{"formula": "a-In-Zn-O (cation ratio In:Zn = 1:2)", "case": "O atom (bonded to 1 In and 3 Zn; 2.95 Å from the defect) at an O vacancy holding two H (charge 0; as two H on metals; the missing O was bonded to 2 In and 1 Zn; nearest metals Zn at 1.8 Å, In at 1.9 Å, In at 2.4 Å, In at 3.1 Å and Zn at 3.6 Å)", "xc": "HSE06 on r²SCAN geometries", "remark": "such values missed their lab check; a learned potential made the glass", "oxygen-17 quadrupolar coupling C_Q [MHz]": 2.88}
{"formula": "a-In-Ga-O (cation ratio In:Ga = 1:2)", "case": "O atom (bonded to 1 In and 2 Ga at 1.83 to 2.16 Å), quenched structure 3, no defects", "xc": "r2SCAN", "remark": "such values missed their lab check; a learned potential made the glass; the sign means little, as η is near 1", "oxygen-17 quadrupolar coupling C_Q [MHz]": 4.47, "quadrupolar asymmetry": 0.94}
{"formula": "a-In-Ga-O (cation ratio In:Ga = 1:1)", "case": "O atom (bonded to 2 In and 1 Ga; to 3 In and 1 Ga without the defect; 1.94 Å from the defect) at an O vacancy (charge +2; the missing O was bonded to 2 In and 1 Ga; nearest metals In at 2.1 Å, In at 2.7 Å, Ga at 3.0 Å, Ga at 3.0 Å and Ga at 3.2 Å)", "xc": "LAK on r²SCAN geometries", "remark": "such values missed their lab check; a learned potential made the glass; includes a lasting rearrangement of the glass", "oxygen-17 quadrupolar coupling C_Q [MHz]": 4.49}
{"formula": "melt-quenched amorphous InGaZnO4 (quench rate 3 K/ps)", "case": "O atom (bonded to 1 In, 1 Ga and 1 Zn; 3.80 Å from the defect) at interstitial H (charge +1; as a hydroxyl; nearest metals Ga at 2.2 Å, Zn at 2.4 Å, Zn at 2.4 Å, Zn at 2.5 Å and In at 2.7 Å)", "xc": "r2SCAN", "remark": "such values missed their lab check; a learned potential made the glass; the sign means little, as η is near 1", "oxygen-17 quadrupolar coupling C_Q [MHz]": -3.06, "quadrupolar asymmetry": 0.90}
{"formula": "amorphous oxide with a metal composition of In:Ga:Zn = 3:1:2", "case": "O atom (of a hydroxyl; neighbours Ga at 1.90 Å (which has 4 O), Zn at 2.20 Å (4 O), In at 2.34 Å (6 O); H at 0.979 Å; 0.98 Å from the defect) at two interstitial H from a split H2 (charge 0; as one H on metal and a hydroxyl; the metals nearest to either H are Zn at 1.6 Å, Zn at 1.9 Å, Ga at 2.3 Å, Zn at 2.5 Å and In at 2.7 Å)", "xc": "HSE06 on r²SCAN geometries", "remark": "such values missed their lab check; a learned potential made the glass; includes a lasting rearrangement of the glass", "oxygen-17 quadrupolar coupling C_Q [MHz]": -5.76, "quadrupolar asymmetry": 0.35}
{"formula": "a-In-Ga-O (cation ratio In:Ga = 1:5)", "case": "O atom (bonded to 1 In and 2 Ga; 3.32 Å from the defect) at interstitial H (charge +1; as a hydroxyl; nearest metals Ga at 2.5 Å, Ga at 2.6 Å, In at 2.7 Å, Ga at 3.2 Å and Ga at 3.4 Å)", "xc": "r2SCAN", "remark": "such values missed their lab check; a learned potential made the glass; includes a lasting rearrangement of the glass", "oxygen-17 quadrupolar coupling C_Q [MHz]": 4.71, "quadrupolar asymmetry": 0.57}
{"formula": "a-Ga-Zn-O (cation ratio Ga:Zn = 1:5)", "case": "O atom (bonded to 4 Zn at 1.91 to 2.05 Å) (the higher in coupling of 2 such), quenched structure 6, no defects", "xc": "r2SCAN", "remark": "such values missed their lab check; a learned potential made the glass", "oxygen-17 quadrupolar coupling C_Q [MHz]": 3.09, "quadrupolar asymmetry": 0.84}
{"formula": "a-Ga-Zn-O (cation ratio Ga:Zn = 2:1)", "case": "O atom (bonded to 2 Ga and 1 Zn; 2.70 Å from the defect) at an O vacancy with one H 4.1 Å away (charge -1; as H on metal; the missing O was bonded to 2 Ga and 1 Zn; the metals nearest to the vacant site are Zn at 1.3 Å, Ga at 1.4 Å, Ga at 2.5 Å, Ga at 3.3 Å and Ga at 3.7 Å)", "xc": "LAK on r²SCAN geometries", "remark": "such values missed their lab check; a learned potential made the glass; metals trap two of the electrons; includes a lasting rearrangement of the glass", "oxygen-17 quadrupolar coupling C_Q [MHz]": 4.51}
{"formula": "amorphous In-Ga-Zn oxide (In:Ga:Zn = 5:1:3)", "case": "O atom (bonded to 1 In and 2 Ga at 1.85 to 2.12 Å), defect-free, quenched sample 5", "xc": "r2SCAN", "remark": "such values missed their lab check; a learned potential made the glass", "oxygen-17 quadrupolar coupling C_Q [MHz]": 5.31, "quadrupolar asymmetry": 0.58}
{"formula": "amorphous Ga-Zn oxide (Ga:Zn = 1:1)", "case": "O atom (bonded to 2 Ga and 1 Zn at 1.82 to 1.95 Å) (the lower in coupling of 2 such), defect-free, quenched sample 6", "xc": "r2SCAN", "remark": "such values missed their lab check; a learned potential made the glass", "oxygen-17 quadrupolar coupling C_Q [MHz]": 5.63, "quadrupolar asymmetry": 0.36}
{"formula": "amorphous oxide with a metal composition of In:Ga:Zn = 1:4:1", "case": "O atom (bonded to 1 In and 2 Ga; 3.88 Å from the defect) at interstitial H (charge -1; as a hydroxyl; nearest metals Ga at 2.3 Å, Ga at 2.4 Å, Ga at 2.6 Å, Ga at 2.7 Å and Ga at 2.8 Å)", "xc": "r2SCAN", "remark": "such values missed their lab check; a learned potential made the glass; metals trap two of the electrons, and in HSE06 such forms are almost never as stable as charge +1; includes a lasting rearrangement of the glass", "oxygen-17 quadrupolar coupling C_Q [MHz]": 4.87, "quadrupolar asymmetry": 0.82}
{"formula": "a-In-Zn-O (cation ratio In:Zn = 2:1)", "case": "O atom (bonded to 4 In at 2.20 to 2.33 Å), quenched structure 4, no defects", "xc": "HSE06 on r²SCAN geometries", "remark": "such values missed their lab check; a learned potential made the glass", "oxygen-17 quadrupolar coupling C_Q [MHz]": -2.05}
{"formula": "amorphous In-Zn oxide (In:Zn = 1:1)", "case": "O atom (bonded to 3 In; to 4 In without the defect; 3.77 Å from the defect) at an O vacancy (charge +2; the missing O was bonded to 3 In and 1 Zn; nearest metals Zn at 1.8 Å, In at 2.5 Å, In at 2.7 Å, In at 2.7 Å and Zn at 3.0 Å)", "xc": "LAK on r²SCAN geometries", "remark": "such values missed their lab check; a learned potential made the glass; includes a lasting rearrangement of the glass", "oxygen-17 quadrupolar coupling C_Q [MHz]": 3.01}
{"formula": "a-In-Zn-O (cation ratio In:Zn = 5:1)", "case": "O atom (bonded to 3 In and 1 Zn; 3.65 Å from the defect) at an O vacancy (charge +2; the missing O was bonded to 3 In and 1 Zn; nearest metals Zn at 2.1 Å, In at 2.4 Å, In at 2.5 Å, In at 2.6 Å and In at 3.1 Å)", "xc": "r2SCAN", "remark": "such values missed their lab check; a learned potential made the glass; the sign means little, as η is near 1", "oxygen-17 quadrupolar coupling C_Q [MHz]": 3.69, "quadrupolar asymmetry": 0.94}
{"formula": "amorphous oxide with a metal composition of In:Ga:Zn = 1:3:6", "case": "O atom (bonded to 2 Ga and 1 Zn; 2.90 Å from the defect) at an O vacancy holding one H (charge +1; as H on metal; the missing O was bonded to 2 Ga and 1 Zn; nearest metals Ga at 1.8 Å, Ga at 1.8 Å, Zn at 2.6 Å, Zn at 3.2 Å and Ga at 3.4 Å)", "xc": "HSE06 on r²SCAN geometries", "remark": "such values missed their lab check; a learned potential made the glass", "oxygen-17 quadrupolar coupling C_Q [MHz]": 5.30}
{"formula": "amorphous oxide with a metal composition of In:Ga:Zn = 3:1:1", "case": "O atom (bonded to 4 In at 2.17 to 2.27 Å), quenched structure 6, no defects", "xc": "r2SCAN", "remark": "such values missed their lab check; a learned potential made the glass", "oxygen-17 quadrupolar coupling C_Q [MHz]": -2.30, "quadrupolar asymmetry": 0.59}
{"formula": "amorphous In-Ga oxide (In:Ga = 2:1)", "case": "O atom (bonded to 2 In and 1 Ga; 2.49 Å from the defect) at interstitial H (charge -1; as H on metal; nearest metals In at 1.8 Å, In at 2.0 Å, In at 2.1 Å, Ga at 3.2 Å and In at 3.5 Å)", "xc": "LAK on r²SCAN geometries", "remark": "such values missed their lab check; a learned potential made the glass; usually not the lowest form at this charge", "oxygen-17 quadrupolar coupling C_Q [MHz]": 3.76}
{"formula": "amorphous In-Ga-Zn oxide (In:Ga:Zn = 5:1:6)", "case": "O atom (bonded to 1 In and 3 Zn; 2.54 Å from the defect) at interstitial H (charge -1; as a hydroxyl; nearest metals Zn at 2.3 Å, Zn at 2.4 Å, Zn at 2.5 Å, In at 2.5 Å and Zn at 2.8 Å)", "xc": "r2SCAN", "remark": "such values missed their lab check; a learned potential made the glass; it may ionize in a larger cell; metals trap two of the electrons, and in HSE06 such forms are almost never as stable as charge +1", "oxygen-17 quadrupolar coupling C_Q [MHz]": -1.75, "quadrupolar asymmetry": 0.51}
{"formula": "amorphous In-Zn oxide (In:Zn = 1:5)", "case": "O atom (bonded to 1 In and 3 Zn; to 4 Zn without the defect; 2.21 Å from the defect) at an O vacancy (charge +2; the missing O was bonded to 4 Zn; nearest metals Zn at 2.2 Å, Zn at 2.2 Å, Zn at 2.3 Å, Zn at 2.6 Å and In at 2.9 Å)", "xc": "LAK on r²SCAN geometries", "remark": "such values missed their lab check; a learned potential made the glass; the sign means little, as η is near 1", "oxygen-17 quadrupolar coupling C_Q [MHz]": 1.72}
{"formula": "a-Ga-Zn-O (cation ratio Ga:Zn = 5:1)", "case": "O atom (bonded to 3 Ga; 3.22 Å from the defect) at an O vacancy (charge +2; the missing O was bonded to 3 Ga; nearest metals Ga at 2.0 Å, Ga at 2.1 Å, Ga at 2.7 Å, Ga at 2.9 Å and Ga at 3.3 Å)", "xc": "r2SCAN", "remark": "such values missed their lab check; a learned potential made the glass; includes a lasting rearrangement of the glass", "oxygen-17 quadrupolar coupling C_Q [MHz]": 5.71, "quadrupolar asymmetry": 0.34}
{"formula": "amorphous oxide with a metal composition of In:Ga:Zn = 4:1:1", "case": "O atom (bonded to 1 In, 1 Ga and 1 Zn; 3.92 Å from the defect) at an O vacancy (charge 0; the missing O was bonded to 2 In, 1 Ga and 1 Zn; nearest metals Zn at 1.7 Å, Ga at 2.0 Å, In at 2.4 Å, In at 2.6 Å and Ga at 3.2 Å)", "xc": "LAK on r²SCAN geometries", "remark": "such values missed their lab check; a learned potential made the glass", "oxygen-17 quadrupolar coupling C_Q [MHz]": 4.55}
{"formula": "a-In-Zn-O (cation ratio In:Zn = 1:3)", "case": "O atom (bonded to 1 In and 3 Zn; 3.13 Å from the defect) at an O vacancy holding one H (charge -1; as H on metal; the missing O was bonded to 1 In and 3 Zn; nearest metals Zn at 1.5 Å, Zn at 1.9 Å, In at 2.2 Å, Zn at 2.7 Å and Zn at 2.9 Å)", "xc": "r2SCAN", "remark": "such values missed their lab check; a learned potential made the glass; it may ionize in a larger cell; metals trap two of the electrons, and in HSE06 such forms are almost never as stable as charge +1; the sign means little, as η is near 1", "oxygen-17 quadrupolar coupling C_Q [MHz]": -2.65, "quadrupolar asymmetry": 0.99}
{"formula": "amorphous-phase Ga2O3", "case": "O atom (bonded to 3 Ga; 3.42 Å from the defect) at an O vacancy (charge +2; the missing O was bonded to 3 Ga; nearest metals Ga at 1.9 Å, Ga at 2.2 Å, Ga at 2.9 Å, Ga at 3.0 Å and Ga at 3.2 Å)", "xc": "LAK on r²SCAN geometries", "remark": "such values missed their lab check; a learned potential made the glass; includes a lasting rearrangement of the glass", "oxygen-17 quadrupolar coupling C_Q [MHz]": 5.66}
{"formula": "amorphous oxide with a metal composition of In:Ga:Zn = 1:1:2", "case": "O atom (bonded to 1 Ga and 3 Zn; 3.84 Å from the defect) at an O vacancy (charge +2; the missing O was bonded to 4 Zn; nearest metals Zn at 1.9 Å, Zn at 2.2 Å, Zn at 2.4 Å, Zn at 2.7 Å and Zn at 2.9 Å)", "xc": "LAK on r²SCAN geometries", "remark": "such values missed their lab check; a learned potential made the glass", "oxygen-17 quadrupolar coupling C_Q [MHz]": 2.78}
{"formula": "amorphous In-Ga-Zn oxide (In:Ga:Zn = 1:3:2)", "case": "O atom (bonded to 3 Ga at 1.83 to 2.02 Å), defect-free, quenched sample 6", "xc": "HSE06 on r²SCAN geometries", "remark": "such values missed their lab check; a learned potential made the glass", "oxygen-17 quadrupolar coupling C_Q [MHz]": 3.49}
{"formula": "a-Ga-Zn-O (cation ratio Ga:Zn = 1:2)", "case": "O atom (bonded to 1 Ga and 3 Zn at 1.85 to 2.13 Å), quenched structure 4, no defects", "xc": "HSE06 on r²SCAN geometries", "remark": "such values missed their lab check; a learned potential made the glass", "oxygen-17 quadrupolar coupling C_Q [MHz]": -2.40}
{"formula": "amorphous In-Ga-Zn oxide (In:Ga:Zn = 1:1:4)", "case": "O atom (bonded to 1 In, 1 Ga and 2 Zn at 1.87 to 2.14 Å) (the higher in coupling of 2 such), defect-free, quenched sample 5", "xc": "r2SCAN", "remark": "such values missed their lab check; a learned potential made the glass", "oxygen-17 quadrupolar coupling C_Q [MHz]": 2.98, "quadrupolar asymmetry": 0.46}
{"formula": "amorphous In2O3", "case": "O atom (bonded to 4 In; 3.88 Å from the defect) at interstitial H (charge +1; as a hydroxyl; nearest metals In at 2.5 Å, In at 2.6 Å, In at 2.7 Å, In at 2.8 Å and In at 2.9 Å)", "xc": "r2SCAN", "remark": "such values missed their lab check; a learned potential made the glass", "oxygen-17 quadrupolar coupling C_Q [MHz]": 2.60, "quadrupolar asymmetry": 0.62}
{"formula": "amorphous oxide with a metal composition of In:Ga:Zn = 2:3:1", "case": "O atom (bonded to 1 In and 2 Ga; 3.29 Å from the defect) at an O vacancy with one H 2.5 Å away (charge -1; as H on metal; the missing O was bonded to 2 In, 1 Ga and 1 Zn; the metals nearest to the vacant site are In at 1.6 Å, Ga at 1.7 Å, Zn at 2.3 Å, In at 2.6 Å and In at 3.5 Å)", "xc": "r2SCAN", "remark": "such values missed their lab check; a learned potential made the glass; metals trap two of the electrons, and in HSE06 such forms are almost never as stable as charge +1", "oxygen-17 quadrupolar coupling C_Q [MHz]": 4.79, "quadrupolar asymmetry": 0.65}
{"formula": "amorphous In-Ga-Zn oxide (In:Ga:Zn = 2:1:2)", "case": "O atom (bonded to 2 Ga and 1 Zn; 2.65 Å from the defect) at an O vacancy holding one H (charge +1; as H on metal; the missing O was bonded to 2 In and 1 Zn; nearest metals In at 2.0 Å, Zn at 2.1 Å, In at 2.1 Å, Zn at 2.9 Å and Ga at 3.6 Å)", "xc": "r2SCAN", "remark": "such values missed their lab check; a learned potential made the glass", "oxygen-17 quadrupolar coupling C_Q [MHz]": 6.08, "quadrupolar asymmetry": 0.49}
{"formula": "amorphous oxide with a metal composition of In:Ga:Zn = 2:1:1", "case": "O atom (bonded to 1 In and 2 Ga; 3.94 Å from the defect) at interstitial H (charge -1; as a hydroxyl; nearest metals Ga at 2.4 Å, In at 2.5 Å, Ga at 2.7 Å, Zn at 2.7 Å and In at 2.7 Å)", "xc": "r2SCAN", "remark": "such values missed their lab check; a learned potential made the glass; metals trap two of the electrons, and in HSE06 such forms are almost never as stable as charge +1; includes a lasting rearrangement of the glass", "oxygen-17 quadrupolar coupling C_Q [MHz]": 6.32, "quadrupolar asymmetry": 0.13}
{"formula": "amorphous oxide with a metal composition of In:Ga:Zn = 1:2:1", "case": "O atom (bonded to 3 In and 1 Zn; 3.56 Å from the defect) at interstitial H (charge -1; as a hydroxyl; nearest metals In at 2.5 Å, Zn at 2.6 Å, In at 2.7 Å, In at 2.7 Å and Zn at 2.8 Å)", "xc": "HSE06 on r²SCAN geometries", "remark": "such values missed their lab check; a learned potential made the glass; it may ionize in a larger cell; metals trap two of the electrons, and in HSE06 such forms are almost never as stable as charge +1; includes a lasting rearrangement of the glass", "oxygen-17 quadrupolar coupling C_Q [MHz]": 3.69}